DFT results

* CaTeO₃ (P2₁, No. 4): r2SCAN+rVV10 G 22 GPa, Young's modulus of elasticity 55 GPa
* Mg₃Hf₂In₃ (P4/mmm, No. 123): DFT-r2SCAN G 25 GPa, Young's modulus of elasticity 66 GPa
* PmAlSi (I4₁md, No. 109): DFT-r2SCAN G 64 GPa, Young's modulus of elasticity 155 GPa
* Fe₃Ni₄Ga (I4/mmm, No. 139): DFT-r2SCAN G 77 GPa, Young's modulus of elasticity 204 GPa